Computed values

[DD-RSH-CAM] M-yttrium tantalate (C2/c), Al dopant on a Ta site (Al_{Ta}), 1 in 4: calculated energy gap between occupied and unoccupied states = 3.963 eV, net magnetic moment of the simulation cell (spin only) = 2 μ_B, max. atomic spin moment ms = 0.805 μ_B
[r2SCAN+D3(BJ)] Au2SnSb2 (R-3m), (10-11) face, 10.6 Å film: calculated band gap Eg = 0.00 eV
[PBEsol+DMFT] Mn5Ga6 (Immm), (001) surface, 11.8 Å film: maximum PM-phase persistent d-shell moment = 3.552 μ_B, largest instantaneous d-shell moment m_inst = 3.683 μ_B
[r2SCAN+D3(BJ)] Cs6Na3Ir3O2Cl16 (P-1), far pair: net magnetic moment of the simulation cell (spin only) = 2 μ_B, max. atomic spin moment ms = 0.489 μ_B, pair interaction energy E_int (negative values indicate attraction) = -0.062 eV
[r²SCAN] Fe3Al (P63/mmc), (10-10) surface, 8.8 Å film: specific surface energy = 1.97 J/m2
[r²SCAN] Li2SnI4 (P-1), neutral I vacancy defect (Vac_{I}) (5-fold site), 35-atom cell: net magnetic moment of the simulation cell (spin only) = 1 μ_B, max. atomic spin moment ms = 0.204 μ_B
[GGA-PBEsol] Bi2InO4F (C2/m), (010) surface, 3.4 Å film: calculated band gap Eg = 3.21 eV
[r2SCAN+SOC] ordered Ga0.5Al0.5Bi (R3m), neutral Ga vacancy defect (Vac_{Ga}), 28-atom cell: density of states within about 0.4 eV of the Fermi energy = 0.267 states/eV per atom
[r²SCAN] Ba4GeTeIBr (P2/m): ρ = 4.627 g/cm³, mean nearest-neighbour distance = 3.366 Å, lattice parameter a = 8.488 Å, unit-cell edge length b = 4.941 Å, c-axis lattice parameter = 8.668 Å, ∠(a, c) of the conventional cell = 109.3 °
[rMS-RPBEl] CaPtSi (P213), (001) face, 12.6 Å film: density of states within about 0.2 eV of the Fermi energy = 0.463 states/eV per atom
[HSE] MgHg2S3 (Imm2), (010) face, 12.3 Å film: ionisation energy = 6.63 eV
[EAM (force field)] Pd4Au5 (Immm): average volume per atom = 16.0 A^3/atom
[r²SCAN] GaAlSeS (P-3m1), 2D form, 2 layers: ionisation energy = 6.46 eV
[HSE] WMoCr (P3m1), (11-20) face, 4.3 Å film (remark: doubtful: it includes the strain energy of another functional's geometry): specific surface energy = 3.42 J/m2
[LDA] ScPt4Au (F-43m): density of states within about 0.4 eV of the Fermi energy = 0.587 states/eV per atom
[GGA-PBEsol] Cs2TaF2Br4 (C2/m), neutral Ta interstitial, 36-atom cell, from the pure elements: E_form = 3.55 eV
[r2SCAN+SOC] Zr5Ga3O (P63/mcm): density of states within about 0.4 eV of the Fermi energy = 0.552 states/eV per atom
[PBEsol+DMFT] TaFe4Al3 (P4/mmm), (110) face, 6.2 Å film: maximum PM-phase persistent d-shell moment = 1.703 μ_B, largest instantaneous d-shell moment m_inst = 2.248 μ_B, effective mass enhancement = 2.984
[HSE] ordered Zr0.5Ti0.5N (I41/amd), (001) face, 8.8 Å film: calculated band gap Eg = 0.00 eV
[TM] UCu4Al8 (I4/mmm): density of states within about 0.4 eV of the Fermi energy = 0.511 states/eV per atom, spin polarization P close to the Fermi level = 35.71 %, max. atomic spin moment ms = 2.345 μ_B
[GGA-PBEsol] lead dioxide (Pnma), (100) face, 8.1 Å film: CBM depth below vacuum = 6.97 eV
[GGA-PBEsol] SnGeTeS3 (P1): average volume per atom = 28.2 A^3/atom
[HSE] Co2ZrSi2 (I4/mmm), Sc dopant on a Co site (Sc_{Co}), 1 in 10: substitutional energy = 2.09 eV
[r²SCAN] Al4N2AsP (Cc): ρ = 3.342 g/cm³, mean nearest-neighbour distance = 2.026 Å, lattice parameter a = 6.906 Å, unit-cell edge length b = 12.49 Å, c-axis lattice parameter = 6.554 Å, ∠(a, c) of the conventional cell = 121.8 °